CaZnO2 (R-3m), (11-20) surface plane, thickness t = 8.0 Å / BLYP+D3 / conduction band minimum below the vacuum level 1.8 eV
AgCuS (Cmcm), (0 1 0) surface plane, thickness t = 10.3 Å / LAK / conduction band minimum below the vacuum level 4.2 eV
Tl2FeGeTe4 (I-42m), (1 0 0) surface plane, thickness t = 12.3 Å / GGA-PBEsol / conduction band minimum below the vacuum level 4.7 eV
SnSi2C3 (Imm2), (100) surface, 9.7 Å film / LDA / conduction band minimum below the vacuum level 5.1 eV